fivefold-coordinated site on GaF$_3$(01-12), ligand transfer F* + SiCl2(CH3)2 → Cl* + SiFCl(CH3)2, which hands Cl to a top Ga atom (originally bonded to 5 F), 2.01 nm² slab cell
functional: r2SCAN+rVV10
remark: the ligand ends on another atom
Cl-Ga distance in the product between the atoms that were meant to bond: 3.87 Å

fluorine-passivated β-Ga$_2$O$_3$(010) with 11.6 fluorine atoms per nm², ligand transfer F* + SiCl4 → Cl* + SiFCl3, which hands Cl to a top Ga atom (originally bonded to 3 F and 2 O), 1.37 nm² slab cell
functional: r2SCAN+rVV10
remark: the ligand ends on another atom; the surface is metastable, as it has a lower form
Cl-Ga distance in the product between the atoms that were meant to bond: 3.58 Å